Calculated properties

1. CS2 in Cmce, at 1 GPa: GW (G₀W₀@r2SCAN) computed minimum direct band gap 5.418 eV
2. FeSbO4 in I41md, no. 109, under biaxial strain of -1.2% in the (001) plane: HSE03 computed minimum direct band gap 2.981 eV
3. In2SeS in P-6m2, +1% biaxial strain in the (0001) plane: LDA computed minimum direct band gap 0.276 eV
4. CsMg2Be2As3 in Pmmm, no. 47: GGA-PBEsol computed minimum direct band gap 0.974 eV
5. Mg3Nb6O11 in P-3m1, no. 164, under biaxial strain of -2.25% in the (0001) plane, other dimensions fixed: MN12-SX computed minimum direct band gap 1.784 eV
6. GaBN2 in P3m1, no. 156, under biaxial strain of -2% in the (0001) plane: DSH computed minimum direct band gap 5.049 eV
7. Sr2ScO3F in P4/nmm: r²SCAN computed minimum direct band gap 4.479 eV
8. ZnSc4As4S in R3m, no. 160, -1.5% [11-20] uniaxial strain: HSE computed minimum direct band gap 1.885 eV
9. K4NiPdTe4 in C2/m, no. 12: GW (G₀W₀@r2SCAN) computed minimum direct band gap 1.222 eV
10. Mg2CdZnO4 in Cmmm, no. 65: HSE computed minimum direct band gap 2.599 eV
11. InGeTe3 in R-3, no. 148, under biaxial strain of -3% in the (0001) plane: PBEsol0 computed minimum direct band gap 1.584 eV
12. InGa4AlN6 in P3, no. 143: HSE12s computed minimum direct band gap 3.198 eV, median energy of optical transitions 9.109 eV
13. AgAl3Bi2Se2 in P-4m2, no. 115, at 2 GPa: HSE computed minimum direct band gap 0.505 eV
14. C8H32N4O16P4 in I-4, no. 82, at 2 GPa: DD-r2SCANH computed minimum direct band gap 10.21 eV
15. WMo3SSe7 in P3m1, no. 156: HSE12s computed minimum direct band gap 0.993 eV
16. C10H10Cl4N2Zn in P21/c, no. 14: r2SCAN+D3(BJ)-ATM computed minimum direct band gap 2.457 eV